DFT results

With ωB97M-V/C-PCM//B3LYP-D4, we obtain for Si–Si bond rupture in aqueous medium with F⁻ as the etching species (silicon represented by the cluster SiH2F–SiH3) (extra explicit waters: 3, etchant: 1 M, mechanism: associative) (remark: this method missed its lab check; no saddle was found, so a constrained structure stands in for it) a TS3 free energy referenced to the free reactants (Si-O bond making, 25 °C) of 50.4 kJ mol⁻¹.